DFT results

Task: estimate the RPBE//r2SCAN+rVV10 result for the reaction HBr(g) → HBr(surface, split or whole) on rearranged configuration of clean monoclinic HfO2(001) after HBr adsorption at 11.4 molecules/nm² (lateral cell area of 1.05 nm²) (remark: not checked against measurements; a rebuilt layer, which a real surface needn't reach).
Answer: mean energy of reaction for building up this coverage from zero -0.59 eV and average reaction energy from 8.5 per nm² to this coverage -0.59 eV

Q: What does DFT-PBEsol give for the densely packed step exposing a triangular microfacet (step B) on the (111) facet of Al3Sc (L12 structure, unreconstructed, one layer high, from the vicinal (332) surface with terraces 13.3 Å wide, lowest-energy edge termination in PBEsol at midway chemical potentials, whose least coordinated atom is Al with 7 neighbours, with 0.33 fewer Sc atoms per period than the crystal and its terraces would have, mean over the Sc atoms with 9 neighbours within 3.46 Å)?
A: The outward displacement from the bulk position normal to the vicinal surface is -0.04 Å, the average relative bond-length change Δd/d_bulk is -0.8 % and the occupied d-band center relative to the Fermi level is -1.38 eV.